First-principles data

Calculations on the (C_N + V_N) complex in beta-silicon nitride [P63/m, #176] (on N bonded to 3 Si at 1.73 Å on average and N bonded to 3 Si at 1.74 Å on average, magnetization 0 μB per cell at charge +2 and 1 μB per cell at charge +1, not the lowest-energy form at charge +1) with r²SCAN (remark: one charge is never the lowest (negative U); such values missed their lab check) yield an emission width at 0 K (electron capture at charge +2) of 0.63 eV. With harmonic transition-state theory on RPBE//rev-vdW-DF2, we obtain for the surface reaction H2O_ads → OH_ads + H_ads on Mo(321) with 9.0 × 10¹⁴ cm⁻² of preadsorbed CO (periodic surface cell of 1.11 square nanometres) (remark: the layer rearranges into a higher form than its reference, and a lower one may exist; the layer has a lower arrangement that the search missed; the search may have missed a lower arrangement of the layer) a log10 of the forward rate constant in s⁻¹ (200 °C) of 3.3, a log10 of the forward rate constant in s⁻¹ (300 °C) of 5.0 and a log10 of the forward rate constant in s⁻¹ (400 °C) of 6.3. Calculations on a Zn atom (bonded to 4 O; 3.88 Å from the defect) at an O vacancy (charge +2; the missing O was bonded to 4 Zn; nearest metals Zn at 2.3 Å, Zn at 2.4 Å, Zn at 2.6 Å, Zn at 3.3 Å and Zn at 3.4 Å) in amorphous ternary oxide containing gallium and zinc in a mole ratio of 1 to 5 with LAK on r2SCAN geometries (remark: such values missed their lab check; a learned potential made the glass) yield a quadrupole coupling C_Q of ⁶⁷Zn of -23.1 MHz. Calculations on the (Al_Zr + La_Zr) complex in HZO [Pc, #7] (polar orthorhombic phase, Hf and Zr in alternate (001) planes, charge -1, spin 1/2, about C1 symmetry, nucleus: O with 1 O at 2.09 Å, 2 Hf at 2.14 to 2.21 Å and 1 Zr at 2.15 Å, with the most spin) with HSE06 (remark: this charge is never the stable one) yield an isotropic ¹⁷O hyperfine coupling a of -85.1 MHz, an axial ¹⁷O hyperfine coupling b (A∥ = a + 2b) of -82.0 MHz, a quadrupole coupling eQVzz/h of ¹⁷O of -8.15 MHz, a field-gradient asymmetry η of 0.24, a net spin on the atom (in its Voronoi cell) of 0.509 electrons and a net s spin on the atom (in its PAW sphere) of 0.014 electrons. Calculations on an extra In atom in amorphous W4N (relaxed from the largest voids, mean over sites) with r²SCAN (remark: this method missed its lab check; a learned potential made the glass; a lower path may be missing; other atoms move most in some hops; an estimate, as the glass settled further at some sites; single hops understate the barrier to diffusion) yield a solution energy at the easiest hop's saddle (against bulk In) of 4.42 eV. With r2SCAN with semicore states, we obtain for a Ga atom (bonded to 4 O at 1.83 to 1.88 Å) (the lower in coupling of 2 such) in amorphous Ga2O3 (defect-free, quenched sample 6) (remark: such values missed their lab check; a learned potential made the glass) a quadrupole coupling C_Q of ⁷¹Ga of 9.4 MHz. With RPBE//rev-vdW-DF2, we obtain for the reaction Ir(Me-amd)(CO)2* → Ir(Me-amd)(CO)* + CO* on Ir(111) precovered with 5.6 CO per nm² (1.61 nm² cell, Me-amd: N,N'-dimethylacetamidinate) (remark: the barrier may be too high, as the path starts above the reactants' lowest state; the reactant is unbound in this method, so this means little; the top lies below the separated reactants or products) an activation barrier from the adsorbed reactant of -0.15 eV. With r²SCAN, we obtain for a Ga atom (with a share of the trapped electrons; neighbours O at 1.87, 1.89 and 1.90 Å; nearest metal Ga at 2.60 Å; 1.55 Å from the defect) at an O vacancy with one H 2.1 Å away (charge -1; as H on metal; the missing O was bonded to 1 In and 2 Ga; the metals nearest to the vacant site are Ga at 1.6 Å, Ga at 1.6 Å, In at 2.3 Å, Ga at 3.5 Å and Ga at 3.8 Å) in In-Ga-Zn oxide (amorphous, 2:3:1 metal atomic ratio) (remark: a learned potential made the glass; metals trap two of the electrons, and in HSE06 such forms are almost never as stable as charge +1) a gain of s electrons in the atom's sphere (relative to the same atom without the defect) of 0.07. Calculations on a free-standing 0.6 nm diameter [110] nanowire of TaC [Fm-3m] (8 atoms per repeat, as Ta4C4) with r²SCAN (remark: this method missed its lab check on elements' work functions; magnetic here, unlike the bulk, perhaps spuriously) yield a work function of 3.96 eV. Calculations on an In atom (bonded to 5 O; 4.00 Å from the defect) at interstitial H (charge +1; as a hydroxyl; nearest metals In at 2.4 Å, Zn at 2.6 Å, In at 2.6 Å, In at 2.9 Å and Ga at 3.0 Å) in In-Ga-Zn oxide (amorphous, 3:1:1 metal atomic ratio) with HSE06 on r2SCAN geometries (remark: such values missed their lab check, which had only other elements; a learned potential made the glass) yield a quadrupole coupling C_Q of ¹¹⁵In of 122 MHz. Calculations on the ligand transfer F* + HCl → Cl* + HF, which hands Cl to the added Zn atom (originally bonded to 5 F) on (110) ZnF2 with one additional ZnF2 unit (in-plane supercell area: 1.65 nm2) with r2SCAN+rVV10 (remark: not checked against measurements; the product has a lower form) yield a reaction energy (from the separated reactants to the separated products) of 0.03 eV and a desorption energy of the gaseous product of 0.95 eV. With HSE06 on r2SCAN geometries, we obtain for an O atom (bonded to 3 In and 1 Ga; 3.44 Å from the defect) at interstitial H (charge +1; as a hydroxyl; nearest metals Zn at 2.4 Å, In at 2.6 Å, Zn at 2.8 Å, Ga at 3.2 Å and Ga at 3.4 Å) in In-Ga-Zn oxide (amorphous, 3:2:1 metal atomic ratio) (remark: such values missed their lab check; a learned potential made the glass) a quadrupole coupling C_Q of ¹⁷O of -2.46 MHz.